DFT results

- ilmenite CdSnO3, P substituting for Sn, sublattice concentration 1/8: HSE06 calculated largest energy gap near the Fermi level 2.411 eV, calculated highest occupied to lowest unoccupied eigenvalue gap 0.000 eV [lab value: undoped CdSnO3 (ilmenite, R-3): band gap = 3.07 eV]
- tetragonal MgNb2Rh3(1 1 0) (P4/mmm), d_slab = 8.3 Å: HISS (remark: doubtful: it includes the strain energy of another functional's geometry) E_surf 2.17 J m-2
- In3GaPAs3 (P1): PBEsol volume 26.1 Å³/atom
- monoclinic Ti6RhNi5(1 0 0) (C2/m), d_slab = 12.7 Å: r2SCAN electron work function 4.04 eV
- monoclinic VMoO5(0 1 0) (Cm), d_slab = 7.4 Å: MACE-MPA-0 (machine-learned potential) E_surf 0.45 J m-2
- NbMoGe4 (C2/m): PET-MAD-S 1.6 (machine-learned potential) volume 15.6 Å³/atom
- cubic ScHfIrCo (F-43m): PET-OMat-S (machine-learned potential) polycrystalline shear modulus in the Voigt-Reuss-Hill approximation 69.97 GPa, VRH Young's modulus 182.5 GPa, elastic stiffness constant C11 242.6 GPa, elastic stiffness constant C12 111.5 GPa, elastic stiffness constant C44 73.10 GPa, Voigt-Reuss-Hill Poisson ratio ν_VRH 0.304
- SrY2S3 (P-3m1), Se substituting for S (next to 6 Y), 1 in 12: r²SCAN+SOC substitution energy E_sub 0.61 eV
- rhombohedral LiF2H (R-3m): TM (remark: doubtful: it includes the strain energy of another functional's geometry) ΔEf -2.32 eV/atom [lab value: formation enthalpy = -945.3 kJ/mol, or -2.449 eV/atom (298 K)]
- rhombohedral Cs2Cu3HfF12 (R-3m), neutral F self-interstitial, cell size N_atoms = 36: r2SCAN (remark: not the ground state) maximum host-atom displacement 0.864 Å
- tetragonal Mo2IrNiGe2(0 0 1) (P-4m2), d_slab = 18.9 Å: PBEsol electron work function 4.28 eV
- orthorhombic AlGeTe3 (Cmc21), nanosheet, 2-layer: rev-vdW-DF2 electron work function 5.26 eV